Simulation summary

PBEsol gives B20 NiSi in #198 a density of 6.459 g/cm³, a mean distance to the nearest neighbour of 2.342 Å, a lattice constant a of 4.469 Å and a mean distance from the Ni site to its 13 nearest neighbours of 2.560 Å. In experiments on NiSi (B31 (MnP type), Pnma), the density is 5.86 g/cm³.
r²SCAN predicts that cubic perovskite BaTiO3 (uniaxial strain ε = +0.5% along [110]) has a density of 6.060 g/cm³, a mean distance to the nearest neighbour of 2.163 Å, a shortest distance from Ti to its first shell of neighbours of 1.994 Å, a longest distance from Ti to its first shell of neighbours of 2.001 Å and a mean transverse strain of -0.110 %. When unstrained BaTiO3 (cubic, Pm-3m) is measured, the density is 6.02 g/cm³.
HSE06@PBE predicts that CdZnTe2 in P3m1 has a theoretical band gap of 1.53 eV.
GW (G0W0@PBE) gives CaMgTe2 in #156 ((0001) biaxial strain, ε = +2.4%) a theoretical band gap of 3.26 eV.